DFT results

fluorinated monoclinic HfO2(-111) surface (18.3 F/nm²), Si atom (bonded to 4 O) of intact adsorbed Si(OEt)4, θ = 0.76 nm⁻²
functional: r2SCAN+rVV10
remark: the surface is metastable, as it has a lower form; a bond of the surface opens
shortest bond length Si-O: 1.59 Å
longest bond length Si-O: 1.67 Å
height above the adsorbate-free surface's top heavy atom: 2.9 Å